HfZrSe4 (P-4m2) / GW (G₀W₀@PBE) / calculated band gap 0.66 eV
alpha-cristobalite GeO2, (001)-plane biaxial strain: +2.4%, cell clamped out of plane / HSE06@PBE / calculated smallest direct gap 5.272 eV [experiment: unstrained GeO2 (rutile, P42/mnm): band gap 4.68 eV]
Hf4S7Se (R3m) / DFT (PBE) (remark: doubtful) / mean electronic relative permittivity 8.925 / long-wavelength refractive index (mean over directions) 2.988
HfTi2GeO8 (Cm) / DFT (PBE) / calculated smallest direct gap 2.546 eV